| crystal | space group | theory | remark | energy of mixing ΔE_mix (reference states: RbLiCdS2 and RbLiCdSe2, both in space group I-4m2) [meV per atom] |
|---|---|---|---|---|
| Rb2Li2Cd2Se3S | C2 | LDA | doubtful: it includes the strain energy of another functional's geometry | 2.628 |